thermal atomic layer deposition of Ir on Ir(111) from IrCl₃ and Si₂H₆, with IrCl₃ dosed first (doses: 10 Pa for 2 s then 100 Pa for 10 s, with 5 s purges) was studied in a mean-field microkinetic model on optB88-vdW//rev-vdW-DF2 (worse than guessing on published processes) (remark: this model missed its lab check; some by-products' volatility is assumed; self-limited growth, with solid Ir4Si5 favoured), where its net growth per cycle of iridium at a deposition temperature of 100 °C equals 0.66 atoms/nm².